Simulation summary

RhCoP (space group P4/nmm), (100) surface, 3.5 Å film
functional: r2SCAN+SOC
surface energy: 1.88 J m⁻²

CuV2F12 (space group P-1)
functional: HSE06+D3(BJ)
theoretical energy band gap: 3.56 eV